Compound	System	Functional	Remark	net number of Pt atoms deposited per unit area per cycle at 300 °C [atoms/nm²]	net number of Si atoms deposited per unit area per cycle at 300 °C [atoms/nm²]	net number of Pt atoms deposited per unit area per cycle at 400 °C [atoms/nm²]	net number of Si atoms deposited per unit area per cycle at 400 °C [atoms/nm²]
thermal ALD of PtSi on Si-terminated PtSi(011) (axes b < a < c) from Pt(CH3)3Cp, then SiH4	doses: 10 Pa for 2 s then 100 Pa for 10 s, with 5 s purges	a mean-field microkinetic model on rev-vdW-DF2 (worse than guessing on published processes)	this model missed its lab check; the model has no sink for the precursor's carbon, so any that stays limits growth; saturation is unsure, as dense layers rebuild the surface; no growth of PtSi, with solid C favoured; that may be false, as this functional puts deposition too far uphill; not yet steady	0.0080	0.0080	0.0083	0.0083